- ordered Ba<sub>0.5</sub>Ca<sub>0.5</sub>Cl<sub>2</sub>F<sub>8</sub> (I-4): r2SCAN+rVV10 shear modulus 11 GPa, Young's modulus 29 GPa
- Li<sub>2</sub>Y<sub>2</sub>Ge<sub>2</sub>Mo<sub>9</sub>O<sub>24</sub> (P3m1): r2SCAN+rVV10 shear modulus 64 GPa, Young's modulus 168 GPa
- Ir<sub>2</sub>MnSn (I-4m2): r²SCAN shear modulus 57 GPa, Young's modulus 155 GPa
- Ti<sub>2</sub>Se (P4/nmm): r²SCAN shear modulus 34 GPa, Young's modulus 81 GPa
- Cu<sub>2</sub>TcO<sub>3</sub> (C2/m): r2SCAN+U shear modulus 26 GPa, Young's modulus 73 GPa
- RbBa<sub>3</sub>Ni<sub>2</sub>Ir<sub>2</sub>O<sub>12</sub> (P-6m2): r²SCAN shear modulus 42 GPa, Young's modulus 111 GPa
- Cs3Fe2GaO6 (P21): r²SCAN shear modulus 27 GPa, Young's modulus 70 GPa
- ZrMn<sub>2</sub>Fe<sub>6</sub> (I4<sub>1</sub>/amd): r²SCAN shear modulus 56 GPa, Young's modulus 137 GPa
- YPO<sub>4</sub> (Cmcm): r²SCAN shear modulus 44 GPa, Young's modulus 111 GPa
- Ba<sub>3</sub>Pb<sub>4</sub>Ge<sub>2</sub> (P-3m1): r²SCAN shear modulus 20 GPa, Young's modulus 50 GPa
- Cr(BF<sub>4</sub>)F (C2/c): r2SCAN+U shear modulus 7 GPa, Young's modulus 17 GPa
- TcAlC<sub>2</sub> (P6<sub>3</sub>/mmc): r²SCAN shear modulus 216 GPa, Young's modulus 523 GPa
- Mg<sub>3</sub>V<sub>2</sub>O<sub>5</sub> (Immm): r2SCAN+U shear modulus 123 GPa, Young's modulus 298 GPa
- NaBO2 (R-3c): r²SCAN shear modulus 23 GPa, Young's modulus 60 GPa
- Ti<sub>2</sub>Mn<sub>3</sub>Ga (P6<sub>3</sub>/mmc): r²SCAN shear modulus 81 GPa, Young's modulus 183 GPa
- TaFe<sub>2</sub>AlC<sub>2</sub> (P6<sub>3</sub>/mmc): r²SCAN shear modulus 98 GPa, Young's modulus 248 GPa
- FeSbO<sub>4</sub> (Pnc2): r2SCAN+U shear modulus 100 GPa, Young's modulus 258 GPa
- ordered Rb<sub>0.5</sub>K<sub>0.5</sub>S (P-62m): r2SCAN+rVV10 shear modulus 10 GPa, Young's modulus 25 GPa
- W<sub>4</sub>Si (I4/m): r²SCAN shear modulus 117 GPa, Young's modulus 310 GPa
- R8 Ge: r²SCAN shear modulus 53 GPa, Young's modulus 125 GPa [experimental value: Ge (Fd-3m): shear modulus 54.8 GPa; Ge (diamond, Fd-3m): Young's modulus 137.1 GPa (single crystal, in the (111) plane)]
- YCo<sub>2</sub>NiZn<sub>2</sub> (Cmmm): r²SCAN shear modulus 62 GPa, Young's modulus 157 GPa
- TaNbMoAu (P4/nmm): r²SCAN shear modulus 61.3 GPa, Young's modulus 168 GPa
- Sr<sub>2</sub>ErRuO<sub>6</sub> (P2<sub>1</sub>/c): r²SCAN shear modulus 76 GPa, Young's modulus 197 GPa
- NbIn<sub>3</sub>Sn (R-3m): r2SCAN+rVV10 shear modulus 51 GPa, Young's modulus 123 GPa
- ZnGa<sub>2</sub>SnN<sub>4</sub> (Pmn2<sub>1</sub>): r²SCAN shear modulus 90 GPa, Young's modulus 229 GPa
- NaMoO<sub>2</sub> (R-3m): r²SCAN shear modulus 85 GPa, Young's modulus 211 GPa
- Mn<sub>2</sub>Be (I4/mcm): r²SCAN shear modulus 98 GPa, Young's modulus 217 GPa
- Y<sub>2</sub>BeO<sub>4</sub> (I4/mmm): r²SCAN shear modulus 128 GPa, Young's modulus 316 GPa
- Hf<sub>2</sub>CdB<sub>3</sub> (R-3m): r²SCAN shear modulus 116 GPa, Young's modulus 282 GPa
- NaBe<sub>4</sub>N<sub>3</sub> (Cmcm): r²SCAN shear modulus 109 GPa, Young's modulus 269 GPa
- Pd<sub>3</sub>Pb<sub>2</sub>As (Cmc2<sub>1</sub>): r²SCAN shear modulus 31 GPa, Young's modulus 85 GPa
- V<sub>5</sub>B<sub>2</sub>As (I4/mcm): GGA-PBEsol shear modulus 181.7 GPa, Young's modulus 436 GPa